When a Re atom occupying an Al lattice site in aluminum nitride (AlN) (charge +3, spin 1/2, about Cs symmetry, nucleus: Al with 4 N at 1.85 to 1.99 Å, 3.13 Å from the atom with the most spin) is calculated with PBEsol on HSE06 geometries (remark: the isotropic part lacks core polarization), the isotropic ²⁷Al hyperfine coupling a is 33.0 MHz and the axial ²⁷Al hyperfine coupling b (A∥ = a + 2b) is 3.11 MHz.